bare, siloxane-bridged (0001) surface of α-quartz SiO$_2$, reaction AlMe3 → AlMe2* + Me* (dissociative adsorption), 1.44 nm² surface cell by HSE06-D3(BJ)//r2SCAN+rVV10 (remark: another bond may react more easily; may be largely strain; one edge is a state of the slab's back) => calculated thin-slab band gap including surface states with the products adsorbed 5.75 eV
bare surface of noncrystalline Al$_2$O$_3$, etch step *AlF2 + HF(g) → *AlF2-F + H (on 1 O), where F is shared with Al (HF splitting its H-F bond; once the site has reacted with 2 HF), at a site with one Al that starts bonded to F at 1.67, F at 1.75, O at 1.87, O at 1.89 and O at 1.94 Å, 1.11 nm² cell by HSE06-D3(BJ)//r2SCAN+rVV10 (remark: one patch of a glass that a learned potential made) => calculated energy gap E$_g$ of the thin slab with its surface states prior to the reaction 5.47 eV, slab HOMO energy vs. vacuum before the reaction step -8.90 eV, lowest unoccupied level of the slab relative to the vacuum level before reaction -3.43 eV
NH$_2$/NH-terminated β-Si$_3$N$_4$(0001) (6.0 and 6.0 nm⁻², respectively), reaction N-H* + Zr(MeCp)2Me(OMe) → N-Zr(MeCp)2(OMe)* + CH4 (first ligand exchange), 1.50 nm² surface cell by HSE06-D3(BJ)//r2SCAN+rVV10 => calculated initial band gap E$_g$ of the thin slab with its surface states 4.14 eV, slab HOMO energy vs. vacuum before reaction -4.86 eV, slab LUMO energy relative to vacuum before the reaction step -0.73 eV, calculated transition-state bandgap of the thin slab with surface states included 3.80 eV, calculated thin-slab band gap with surface states for the product surface after any gaseous product has desorbed 4.10 eV, post-reaction HOMO level of the slab relative to E$_{vac}$ (any gaseous by-product removed) -4.87 eV
monoclinic ZrO$_2$($\bar{1}$11) hydroxylated to 2.3 terminal OH/nm² and 2.3 bridging OH/nm², with 2.3 H$_2$O/nm², reaction O-H* + MoO2Cl2 → O-MoO2Cl* + HCl (first ligand exchange), 1.33 nm² surface cell by HSE06-D3(BJ)//r2SCAN+rVV10 => calculated initial band gap E$_g$ of the thin slab with its surface states 5.58 eV, slab HOMO energy vs. vacuum before reaction -7.37 eV, slab LUMO energy relative to vacuum before the reaction step -1.79 eV
2×2 Al-adatom reconstruction of clean AlN(0001), reaction Si2H6(g) → SiH3* + SiH3* (dissociative adsorption; SiH3 goes to the Al adatom and SiH3 to the Al rest atom) at an adatom and the nearest rest atom (bare Al and bare Al), 1.00 nm² surface cell by r2SCAN+rVV10 (remark: its k-points omit Γ, so the gap may be too wide; the saddle may be that of another motion) => calculated transition-state bandgap of the thin slab with surface states included 1.49 eV
bare (100) surface of MgO, etch step COF2(g) → COF (on 1 Mg and 1 O) + F (on 2 Mg), with the surface's Mg-O parted (COF2 breaking its C-F bond), 1.41 nm² supercell by HSE06-D3(BJ)//r2SCAN+rVV10 (remark: the product is barely a minimum) => calculated band gap of the thin slab with adsorbed products, including surface states 4.78 eV
Ge(100)-(2×1):H with one H per dimer atom, etch step (*Ge)2(*GeH)Ge• + ClF3(g) → (*Ge)2(*GeH)GeF + ClF2(g) (the dangling bond taking F from ClF3), 1.28 nm² supercell by HSE06-D3(BJ)//r2SCAN+rVV10 (remark: its k-points omit Γ, so the gap may be too wide) => calculated energy gap E$_g$ of the thin slab with its surface states prior to the reaction 1.09 eV, slab HOMO energy vs. vacuum before the reaction step -5.11 eV, lowest unoccupied level of the slab relative to the vacuum level before reaction -4.02 eV
monolayer MoS2, with one top S in 16 missing, etch step ClF3(g) → ClF2 (near the surface, with no covalent bond to it) + F (on 3 Mo), where the ClF2 is held as an anion (ClF3 breaking its Cl-F bond), 1.40 nm² cell by HSE06-D3(BJ)//r2SCAN+rVV10 (remark: its k-points omit Γ, so the gap may be too wide) => calculated energy gap E$_g$ of the thin slab with its surface states prior to the reaction 1.68 eV, slab HOMO energy vs. vacuum before the reaction step -6.28 eV, lowest unoccupied level of the slab relative to the vacuum level before reaction -4.60 eV, calculated band gap of the thin slab with adsorbed products, including surface states 1.74 eV
bare (10$\bar{1}$0) surface of GaN, etch step (*N)2(*NH)GaF → the surface without it + GaF(g) (GaF leaving; once the site has reacted with 1 HF), 0.99 nm² supercell by r2SCAN+rVV10 (remark: it's only for a move to another site; the saddle may be that of another motion) => calculated transition-state bandgap of the thin slab with surface states 1.61 eV
Si(110) with a monolayer of H (one on each outermost Si atom), etch step (*Si)(*SiH)2SiH + NF2(g) → (*Si)(*SiH)2Si• + NHF2(g) (NF2• taking H), 1.25 nm² supercell by HSE06-D3(BJ)//r2SCAN+rVV10 (remark: its k-points omit Γ, so the gap may be too wide) => calculated energy gap E$_g$ of the thin slab with its surface states prior to the reaction 2.51 eV, slab HOMO energy vs. vacuum before the reaction step -5.54 eV, lowest unoccupied level of the slab relative to the vacuum level before reaction -3.03 eV, calculated transition-state bandgap of the thin slab with surface states 1.57 eV, calculated E$_{LUMO}$ − E$_{HOMO}$ of the reacted thin slab (surface states counted, any gas product removed) 1.57 eV, E$_{HOMO}$ of the reacted slab (E$_{vac}$ = 0, any gas product removed) -5.28 eV
bare Si$_{0.5}$Ge$_{0.5}$(100) surface, buckled-dimer p(2×2) phase, etch step (*Ge)(*Si)(*SiI)GeI → (*Ge)(*Si)GeI2 + *Si (I moving from its neighbour; once the site has reacted with 1 I2), 1.22 nm² supercell by HSE06-D3(BJ)//r2SCAN+rVV10 (remark: its k-points omit Γ, so the gap may be too wide; one random arrangement of the alloy) => calculated energy gap E$_g$ of the thin slab with its surface states prior to the reaction 1.05 eV, slab HOMO energy vs. vacuum before the reaction step -5.72 eV, lowest unoccupied level of the slab relative to the vacuum level before reaction -4.66 eV
amorphous InGaZnO$_4$ with no terminating surface groups, reaction ZrCl4 → ZrCl3* + Cl* (dissociative adsorption), 1.16 nm² surface cell by HSE06-D3(BJ)//r2SCAN+rVV10 (remark: one patch of a glass that a learned potential made) => calculated initial band gap E$_g$ of the thin slab with its surface states 2.99 eV, slab HOMO energy vs. vacuum before reaction -8.02 eV, slab LUMO energy relative to vacuum before the reaction step -5.03 eV, calculated transition-state bandgap of the thin slab with surface states included 2.90 eV, calculated thin-slab band gap including surface states with the products adsorbed 2.68 eV
1 ML H on diamond(111), i.e. one H atom per top-layer C atom, etch step (*C)3CH + HF(g) → (*C)2CHF + *CH (HF breaking the C-C back bond), 0.88 nm² supercell by HSE06-D3(BJ)//r2SCAN+rVV10 (remark: its k-points omit Γ, so the gap may be too wide) => calculated energy gap E$_g$ of the thin slab with its surface states prior to the reaction 3.73 eV, slab HOMO energy vs. vacuum before the reaction step -4.41 eV, lowest unoccupied level of the slab relative to the vacuum level before reaction -0.68 eV, calculated transition-state bandgap of the thin slab with surface states 3.49 eV, calculated band gap of the thin slab with adsorbed products, including surface states 3.80 eV
bare anatase TiO2(101), etch step *OH + *OH → *O + H2O(g) (H2O forming from OH and a neighbouring OH; once the site has reacted with 2 HBr), 1.16 nm² cell by HSE06-D3(BJ)//r2SCAN+rVV10 (remark: the initial surface may have a lower form) => calculated energy gap E$_g$ of the thin slab with its surface states prior to the reaction 2.82 eV, slab HOMO energy vs. vacuum before the reaction step -8.01 eV, lowest unoccupied level of the slab relative to the vacuum level before reaction -5.18 eV
4H-SiC(000-1), with one H on each top C atom, etch step (*Si)3CH + HF(g) → (*Si)3CF + H2(g) (HF replacing H), 0.98 nm² cell by HSE06-D3(BJ)//r2SCAN+rVV10 (remark: on the hexagonally stacked one of this polytype's two terraces) => calculated energy gap E$_g$ of the thin slab with its surface states prior to the reaction 3.52 eV, slab HOMO energy vs. vacuum before the reaction step -4.48 eV, lowest unoccupied level of the slab relative to the vacuum level before reaction -0.96 eV, calculated transition-state bandgap of the thin slab with surface states 1.62 eV, calculated E$_{LUMO}$ − E$_{HOMO}$ of the reacted thin slab (surface states counted, any gas product removed) 3.46 eV, E$_{HOMO}$ of the reacted slab (E$_{vac}$ = 0, any gas product removed) -4.90 eV